1. monoclinic Sn2Ge2SeS3 [Pm, #6]: hybrid DFT (HSE06) calculated E_g^dir 1.53 eV, calculated E_g (with SOC) 1.07 eV
2. orthorhombic GeAs2 [Pnma, #62]: hybrid DFT (HSE06) calculated E_g^dir 0.76 eV; vs experiment: GeAs2 (orthorhombic GeAs2 type, Pbam): band gap 1.06 eV
3. rhombohedral IrBi6O12 [R-3, #148]: hybrid DFT (HSE06) calculated E_g^dir 1.57 eV, calculated E_g (with SOC) 1.36 eV
4. monoclinic SnTi3O7 [P21/m, #11]: hybrid DFT (HSE06) calculated E_g^dir 2.82 eV, theoretical density 4.74 g/cm^3, E_hull (compound itself excluded from the hull) 49 meV per atom
5. hexagonal CdTe [P6422, #181]: hybrid DFT (HSE06) calculated E_g^dir 1.08 eV; vs experiment: CdTe (F-43m): band gap 1.5 eV (bulk)
6. wolframite TaInO4: hybrid DFT (HSE06) calculated E_g^dir 5.50 eV, calculated E_g (with SOC) 5.32 eV
7. rhombohedral ZnAcAsO [R-3m, #166]: hybrid DFT (HSE06) calculated E_g^dir 1.43 eV, theoretical density 7.60 g/cm^3, E_hull (compound itself excluded from the hull) 37 meV per atom
8. tetragonal NiMg3O4 [P4/mmm, #123]: r2SCAN+U calculated E_g^dir 4.10 eV
9. orthorhombic FeAlO4H2 [Pmn21, #31]: hybrid DFT (HSE06) calculated E_g^dir 3.33 eV
10. Ca4Dy2NiAl2O11 [Immm]: hybrid DFT (HSE06) (remark: 4f levels left out) calculated E_g^dir 4.46 eV
11. monoclinic Be5HgI12 [C2, #5]: DFT (r2SCAN) calculated E_g^dir 2.75 eV
12. monoclinic MgP4Te [P21, #4]: hybrid DFT (HSE06) calculated E_g^dir 0.68 eV, calculated E_g (with SOC) 0.68 eV
13. cubic Bi12SnGa4Zn6Cs4 [I-43m, #217]: hybrid DFT (HSE06) calculated E_g^dir 0.62 eV
14. rhombohedral Ga2CaN2 [R-3m, #166]: hybrid DFT (HSE06) calculated E_g^dir 2.35 eV
15. triclinic WO3 [P-1]: hybrid DFT (HSE06) calculated E_g^dir 2.99 eV, calculated E_g (with SOC) 2.96 eV; vs experiment: band gap 2.6 eV (δ (triclinic), before transition to ε phase near -40 C)
16. Ni6O7 [P-1]: r2SCAN+U calculated E_g^dir 0.63 eV